Computed values

| Compound | System | Theory | Remark | Algebraically smaller principal strain of the electrode made commensurate with the film (compression negative) [%] | Maximum principal strain of the electrode matched to the film (tensile positive) [%] |
|---|---|---|---|---|---|
| a shorted capacitor of monoclinic (P21/c) Hf0.5Zr0.5O2 (001) between N-ended TiN(111) electrodes | 8 cation planes thick, ordered alloy, clamped to the polar phase's lattice, twofold axis a along the polar phase's long axis, rock-salt TiN strained to fit the film, abrupt single-domain model | r2SCAN+rVV10 | not checked against measurements | 1.2 | 1.4 |
| shorted capacitor of monoclinic (P21/c) Hf0.5Zr0.5O2 (001) between Ni(001) electrodes | 8 cation planes thick, ordered alloy, clamped to the polar phase's lattice, twofold axis a along the polar phase's long axis, fcc Ni strained to fit the film, abrupt single-domain model | r2SCAN+rVV10 | not checked against measurements | -3.2 | 0.8 |
| a shorted capacitor of polar (Pca21) Hf0.5Zr0.5O2 (001) between O-ended IrO2(100) electrodes | 10 cation planes thick, ordered alloy, rutile IrO2 strained to fit the film, abrupt single-domain model, polarization counted from cubic fluorite | r2SCAN+rVV10 | not checked against measurements | -4.7 | -2.9 |
| Mo(110)/w-Al0.67Sc0.33N(0001)/Mo(110) capacitor in short circuit | 8 cation planes thick, ordered alloy with zigzag chains of the rarer cation, at +2% biaxial strain, bcc Mo strained to fit the film, abrupt single-domain model | r2SCAN+rVV10 | not checked against measurements | -2.4 | 5.7 |